DFT results

compound & symmetry & case & functional & remark & result \\
\hline
rutile TiO$_2$ & - & Pd at an interstitial site ($\mathrm{Pd_{i}}$) & r2SCAN with HSE06 band edges & a lower state may be missing; less sure for a partly filled d or f shell; a charge may not be stable; the host's gap is unsure & ε(+3/+4) − E$_v$ 1.79 eV; E$_c$ − ε(+3/+4) 1.59 eV; ε(+2/+3) − E$_v$ 1.97 eV; E$_c$ − ε(+2/+3) 1.41 eV \\
monoclinic HfO$_2$ & - & Ag at an interstitial site ($\mathrm{Ag_{i}}$), net spin 0 μB at charge +1 and 1 μB at charge 0 & DD-r2SCAN & one charge is never the lowest (negative U) & ε(0/+1) − E$_v$ 5.52 eV; E$_c$ − ε(0/+1) 1.06 eV \\
CuAu-ordered GaAlAs2 & P-4m2 & Ta on Al's site, an ordered alloy & HSE & spin-orbit coupling matters here, and is left out; less sure for a partly filled d or f shell; a charge may not be stable & ε(+1/+2) − E$_v$ 0.28 eV; E$_c$ − ε(+1/+2) 1.57 eV \\
α-Al$_2$O$_3$ & - & Rh at an interstitial site ($\mathrm{Rh_{i}}$), net spin 1 μB at charge +2 and 2 μB at charge +1 & HISS & this method missed its lab check & ε(+1/+2) − E$_v$ 4.56 eV; E$_c$ − ε(+1/+2) 4.89 eV \\
coplanar O_Se–V_Se defect pair in 2D 2H-MoSe$_2$ (free-standing monolayer) & - & - & HSE & such values missed their lab check & ε(0/+1) − E$_v$ -0.15 eV; E$_c$ − ε(0/+1) 2.13 eV; (+1/0) charge transition level relative to the vacuum level -5.87 eV; ε(-1/0) − E$_v$ 1.40 eV; E$_c$ − ε(-1/0) 0.58 eV; (0/-1) charge transition level relative to the vacuum level -4.33 eV \\
β-Si$_3$N$_4$ & - & substitutional Sb impurity at the Si site ($\mathrm{Sb_{Si}}$) & G0W0 from r2SCAN + r2SCAN relaxation energies & an unsure finite-size correction; a charge may not be stable; the host's gap may be too narrow; not converged with the cell's size; not checked against measurements & ε(-3/-2) − E$_v$ 5.49 eV \\
ZnInGaO4 & R3m & interstitial Cr & DD-RSH-CAM & a lower state may be missing; less sure for a partly filled d or f shell; the host's gap may be too wide; this method missed its lab check & ε(+2/+3) − E$_v$ 3.52 eV; E$_c$ − ε(+2/+3) 0.95 eV \\
HfZrO$_4$ & Pc & H-Al pair ($\mathrm{H_{i}}$–$\mathrm{Al_{Zr}}$), an ordered alloy, in its lowest form at each charge & r²SCAN & not checked against measurements & ε(-2/0) − E$_v$ 3.57 eV; pressure coefficient of the energy separation from the VBM up to the (0/-2) level 8 meV/GPa; ∂(E$_{CBM}$ − ε(0/-2))/∂P 5 meV/GPa \\